Formula & Symmetry & System & Theory & Remark & Result \\
\hline
NaPuCO5 & P6_3/mmc, No. 194 & biaxially strained by +1.2% in the (11-20) plane & GGA-PBEsol & - & strain normal to the (11-20) plane -0.550 % \\
hexaiododisilane (SiI$_{3}$) & R-3, No. 148 & - & PBEsol+D3 & - & mean electron mass 0.78 m_e \\
LiMgFeO$_{3}$ & Imm2, No. 44 & +1.5% uniaxial strain along [001] & LMBJ & - & net moment 0.00 μB/atom \\
Ga$_{2}$AlN$_{2}$P & P3m1, No. 156 & at 10 GPa & r²SCAN & - & lattice constant a 3.285 Å; lattice constant c 8.316 Å; density 4.815 g/cm³; mean distance to the nearest neighbour 1.983 Å; shortest distance from Ga to its first shell of neighbours 1.925 Å; longest distance from Ga to its first shell of neighbours 1.978 Å \\
VAu3 & P63/mmc & - & LDA & not the ground state & density of states within about 0.2 eV of the Fermi level 1.176 states/eV per atom; spin polarisation near the Fermi level 50.14 %; largest spin moment on one atom 1.958 μB \\
K$_{2}$TeBrCl$_{5}$ & I4mm, No. 107 & +2.4% uniaxial strain along [100] & G0W0+BSE & - & refractive index at 589 nm with excitons 1.986 \\
In$_{4}$Al$_{2}$SbAs$_{5}$ & P3m1, No. 156 & - & GAM & - & bulk modulus 42 GPa \\
Cu$_{2}$CdSnS$_{2}$Se$_{2}$ & Pc, No. 7 & - & GW (G0W0@r²SCAN) & - & calculated band gap 0.36 eV \\
C12H12N2S2 & P-1 & at 3 GPa & rVV10 & - & mean electron mass 1.16 m_e \\
CuGaSiTe4 & I-4 & - & r²SCAN & - & elastic constant C13 30.75 GPa; elastic constant C33 55.93 GPa; elastic constant C44 32.34 GPa; Poisson's ratio (Hill average) 0.250; longitudinal speed of sound in a polycrystal 3.499 km/s; transverse speed of sound in a polycrystal 2.020 km/s \\
FeCo$_{3}$Ni$_{12}$ & P4/mmm, No. 123 & - & EAM (force field) & - & bulk modulus 175 GPa \\
LiFeBr$_{2}$I$_{2}$ & C2, No. 5 & +1.5% biaxial strain in the (001) plane, other dimensions held & GGA-PBEsol & doubtful & hole mass (harmonic mean over directions) 1.655 m_e \\
Lu$_{2}$C$_{3}$N$_{6}$ & C2/m, No. 12 & on the lattice of Y2C3N6 & HSE & - & calculated band gap 3.69 eV \\
MoPd$_{2}$Cu & I4/mmm, No. 139 & - & vdW-DF-C09 & - & density of states within about 0.2 eV of the Fermi level 0.819 states/eV per atom; mean Fermi velocity 2.926 10⁵ m/s \\
V$_{3}$Cr$_{3}$Sb$_{2}$ & R32, No. 155 & at 20 GPa & GGA-PBEsol & - & density of states within about 0.2 eV of the Fermi level 0.703 states/eV per atom \\
SnGe7C2 & I-4m2 & - & GFN1-xTB (tight binding) & - & volume 20.0 Å³/atom \\
sodium carbonate (Na$_{2}$CO$_{3}$) & P2$_{1}$/m, No. 11 & - & TASK & doubtful & hole mass (harmonic mean over directions) 5.874 m_e \\
La$_{4}$SnTe$_{4}$ & C2/m, No. 12 & - & r²SCAN & - & density 5.559 g/cm³; mean distance to the nearest neighbour 3.235 Å; lattice constant a 15.47 Å; lattice constant b 4.643 Å; lattice constant c 11.41 Å; β of the conventional cell 120.3 ° \\
Sc$_{2}$AuAl & P4/mmm, No. 123 & - & GGA-PBEsol & - & lowest optical phonon at the zone centre (negative if imaginary) 85.91 cm⁻¹ \\
magnesium metasilicate post-perovskite & Cmcm, No. 63 & - & r²SCAN+D3(BJ) & doubtful & hole mass (harmonic mean over directions) 1.129 m_e \\
C2ZnN2 & I-42d & at 8 GPa & HSE06+D3 & - & calculated band gap 6.32 eV \\
Ca$_{2}$Co$_{2}$SiN & Immm, No. 71 & - & MS1 & - & density of states within about 0.2 eV of the Fermi level 0.477 states/eV per atom \\
Ni$_{3}$Ag & Pm-3m, No. 221 & - & SCAN & doubtful: it includes the strain energy of another functional's geometry & energy of formation 0.29 eV/atom \\
2H-barium nickelate & - & +1% biaxial strain in the (11-20) plane & TPSSh & - & calculated smallest direct gap 2.619 eV \\